{"compound": "titanium silicide (Ti5Si3)", "space_group": "P63/mcm, No. 193", "system": "vacancy-mediated Nb diffusion, on the Ti sublattice, in a pair with one Ti vacancy", "method": "PBEsol on r2SCAN geometries", "remark": "not checked against measurements", "solute-vacancy binding energy (positive if they attract) [eV]": 0.03}
{"compound": "bare Cu(111)", "system": "C atom (bonded to 2 H, C and Zn; one of 2 alike) of intact adsorbed ZnEt2, coverage 0.67 per nm²", "method": "r2SCAN on r2SCAN+rVV10 geometries", "remark": "at best metastable, as a reacted form is lower", "Bader charge of C (ground state) [e]": -0.32, "Bader charge of C (with the core hole, counting its charge) [e]": -1.12, "adsorbate's gain of Bader electrons with the core hole (which overstates the charge transfer)": 0.48, "range of the initial-state C 1s shifts over the like atoms (highest less lowest) [eV]": 0.09}